Calculated properties

La3Ga4Ge4 (P2/m)
functional: r²SCAN
Bader partial charge averaged over La sites: 1.45 e
Bader partial charge averaged over Ga sites: -0.19 e
Bader partial charge averaged over Ge sites: -0.90 e

PdIr2Y5 (#140)
functional: r²SCAN
Bader partial charge averaged over Y sites: 1.46 e
Bader partial charge averaged over Ir sites: -2.46 e
Bader partial charge averaged over Pd sites: -2.37 e

Ru6Gd4O19 (#197)
functional: r²SCAN
Bader partial charge averaged over Gd sites: 2.25 e
Bader partial charge averaged over Ru sites: 1.87 e
Bader partial charge averaged over O sites: -1.06 e

Pd2BiBa3O9 (#15)
functional: r²SCAN
Bader partial charge averaged over Ba sites: 1.62 e
Bader partial charge averaged over Bi sites: 2.37 e
Bader partial charge averaged over Pd sites: 1.41 e
Bader partial charge averaged over O sites: -1.11 e

InRbH2 (#62)
functional: r²SCAN
Bader partial charge averaged over Rb sites: 0.80 e
Bader partial charge averaged over In sites: 0.23 e
Bader partial charge averaged over H sites: -0.52 e

Y4Ge2C (Cmce)
functional: r²SCAN
Bader partial charge averaged over Y sites: 1.69 e
Bader partial charge averaged over Ge sites: -2.24 e
Bader partial charge averaged over C sites: -2.27 e

La3GeBi (#63)
functional: r2SCAN+rVV10
Bader partial charge averaged over La sites: 1.20 e
Bader partial charge averaged over Ge sites: -1.94 e
Bader partial charge averaged over Bi sites: -1.66 e

AlIrTi4 (#12)
functional: r²SCAN
Bader partial charge averaged over Ti sites: 0.76 e
Bader partial charge averaged over Ir sites: -2.27 e
Bader partial charge averaged over Al sites: -0.67 e